Simulation summary

Compound & Space group & Method & per-atom electron population of the occupied Pd(4d) states & Normalized first moment of the occupied Pd 4d projected density of states about E$_{F}$ [eV] & per-atom electron population of the occupied Ge(4s) states & Normalized first moment of the occupied Ge 4s projected density of states about E$_{F}$ [eV] & per-atom electron population of the occupied Ge(4p) states & Normalized first moment of the occupied Ge 4p projected density of states about E$_{F}$ [eV] \\
\hline
Pd$_{3}$Ca$_{2}$Ge & No. 166 & r2SCAN & 9.5 & -3.37 & 1.5 & -9.25 & 3.4 & -3.32 \\